Crystal, Space group, Case, Method, Remark, Result
monoclinic zirconia, "P2₁/c, no. 14", "As at the O position (As_{O}), charge 0, spin 1/2, on the O site with 3 Zr at a mean 2.09 Å, about C1 symmetry, nucleus: O with 3 Zr at 2.03 to 2.29 Å, 2.62 Å from the atom with the most spin", r2SCAN on HSE06 geometries, this charge is never the stable one, ¹⁷O NQCC -0.46 MHz; net spin within the atom's Voronoi cell 0.077 electrons
the reaction SiH3OCH3* → SiH2OCH3* + H* on Si-terminated TaSi2(10-12), -, -, r2SCAN+rVV10//rev-vdW-DF2, the same calculation in rev-vdW-DF2 missed its lab check, activation energy from the adsorbed reactant 0.06 eV; transition-state energy referenced to the vapour-phase reactant -1.23 eV
"AlCl₃/RuAl(110), clean surface", -, "coverage 1.00 × 10¹⁴ cm⁻², molecular state", rev-vdW-DF2, "at best metastable, as a reacted form is lower in r2SCAN+rVV10", shortest bond length between an Al atom of the adsorbate and an Ru atom of the surface 2.61 Å
otherwise Cl-covered Si(001)-2×1, -, "reaction SiH4(g) → SiH3* + H* (dissociative adsorption) at the two atoms of one dimer (bare Si and bare Si), 2.36 nm² cell", HSE06-D3(BJ)//r2SCAN+rVV10 with a ωB97M-V cluster correction, r2SCAN+rVV10 missed its lab check on barriers, "surface reaction barrier from the adsorbed reactant, E_act 0.38 eV; E_TS relative to separated reactants -0.25 eV; reverse reaction barrier 2.18 eV"
film of HfO₂ on SiO₂-covered Si(001), -, "Si atom (bonded to 1 H at 1.49 Å, 2 O at 1.62 to 1.63 Å and 1 Si at 2.37 Å; bonded to the added H; 0.1 Å into the Si from the Si/SiO2 interface at the channel's upper face) at interstitial H (charge 0; spin moment 1 μB; 0.2 Å into the Si from the Si/SiO2 interface at the channel's upper face) in a stack", PBEsol ΔSCF on HSE06 geometries, atoms' shifts narrowly missed their lab check; one small model of the interface; the frozen core made Si's shifts 12% too large in test molecules, "initial-state contribution to the Si 2p core-level shift relative to the same atom without the defect -0.27 eV; Si 2p chemical shift due to final-state effects, relative to the same atom in the defect-free system 0.22 eV"
non-crystalline InGaZnO₄ with 6.9 surface OH groups per square nanometer, -, "tetrakis(dimethylamido)hafnium adsorbed on a full inhibitor layer of (dimethylamino)trimethylsilane (bound by SiMe3(NMe2) + H* → SiC3H9* + C2H7N; 3.4 per nm²), less one molecule per cell,, 1.16 nm² supercell", transition-state theory on optB88-vdW//r2SCAN+rVV10, not checked against measurements; one patch of a glass that a learned potential made; the slab has a lower form; with estimated vibrations, "Arrhenius E_a for molecular desorption at 250 °C 0.95 eV; lg(k_des/s⁻¹), molecular desorption, T = 150 °C 7.7; lg(k_des/s⁻¹), molecular desorption, T = 250 °C 9.9; lg(k_des/s⁻¹), molecular desorption, T = 350 °C 11.4"
α-cristobalite SiO2(101) with 4.9 single silanols per nm², -, "etch step (*O)3Si(OH) + HF(g) + HF(g) → (*O)2SiF(OH) + *OH + HF(g) (HF breaking the Si-O back bond, with a second HF as the proton's relay), 1.63 nm² cell", r2SCAN+rVV10, this method missed its lab check on barriers, forward activation barrier starting from the adsorbed reactant 1.39 eV; transition state energy with respect to the separated reactants 0.02 eV; reverse barrier height referenced to the adsorbed products 0.69 eV
a-MoO₃ with 4.1 OH/nm² (Mo native oxide model), -, "reaction MoCl5 → MoCl4* + Cl* at a full inhibitor layer of 3-hexyne (bound by hexyne + H* → C6H11*; 2.7 per nm²), 1.46 nm² surface unit cell, gas-phase pressure of 10 Pa", transition-state theory on rev-vdW-DF2//r2SCAN+rVV10, "not checked against measurements; a product has no bond to the surface, and might desorb; a surface atom is drawn up, over an unknown barrier; an unconfirmed saddle; may be too low, as electrons probably enter the slab's coarsely sampled conduction band; one patch of a glass that a learned potential made; with estimated vibrations", "decadic logarithm of the reverse reaction rate constant, k in s⁻¹, at 400 °C 6.2"